Simulation summary

* C14H24N2NiO15P4 [C2/c], under 4 GPa pressure: LDA+U net moment 0.03 μB/atom
* Pb3CdTe4 [P-43m], lattice fixed to that of Pb3ZnTe4: HSE06 calculated smallest direct gap 1.208 eV
* SrIn2SnO6 [R-3], +1% isotropic strain within the (0001) plane: HSE06 mean electron mass 0.34 m_e
* Ir4Ni3Ag [P-4m2]: r2SCAN volume 13.3 Å³/atom